Simulation summary

MACE-MPA-0 (machine-learned potential) predicts that RuWTa2 (space group P4/mmm) has a heat of formation of -0.29 eV atom⁻¹.

GFN1-xTB (tight binding) predicts that ordered Sn0.375Si0.625 (space group P-4m2) has an atomic volume of 25.7 A^3/atom.

LDA gives RuCuAg (space group P3m1) an atomic volume of 13.5 A^3/atom.

r2SCAN gives ordered GaP0.5Sb0.5 (space group P-4m2) (on the lattice of Ga2PAs) a theoretical smallest direct gap of 0.620 eV.

PBE gives ordered AlAs0.5P0.5 (space group R-3m) a heat of formation of -0.29 eV atom⁻¹.

LDA gives HfPtSi (space group F-43m) (+2.4% biaxial strain in the (001) plane) an effective mass of electrons of 1.24 m₀.

optB88-vdW predicts that PtAg (space group P4/mmm) (remark: doubtful: the cell and its end members may not have kept one structure) has a ΔE_mix vs. Fm-3m Pt and Fm-3m Ag of 59.73 meV atom⁻¹.

PET-OMAD-S (machine-learned potential) gives wurtzite MgS (space group P63mc) a shear modulus (VRH average) of 15.41 GPa, a Young's modulus (Voigt–Reuss–Hill average) of 42.33 GPa, a C11 of 78.73 GPa, a C12 of 48.26 GPa, a C13 of 44.78 GPa and a C33 of 69.56 GPa.

PBEsol predicts that ordered Hg0.5Zn0.5S (space group P3m1) (remark: without LO-TO splitting) has a highest phonon wavenumber at q = 0 (without LO–TO splitting) of 325 1/cm.

PBEsol predicts that antifluorite Rb2O (space group Fm-3m) has a VRH Poisson's ratio of 0.336, a longitudinal sound speed in the polycrystalline material of 3.120 km s⁻¹, a transverse acoustic velocity vT in polycrystalline form of 1.549 km s⁻¹ and a ΘD (elastic) of 177.2 K.

PET-OMat-S (machine-learned potential) gives MoTaN (space group R3m) an incompressibility of 254 GPa.

LDA gives TaSi2C3 (space group I-4m2) a minimum optical phonon frequency ω_min at the Γ point (imaginary modes negative) of 147.6 1/cm.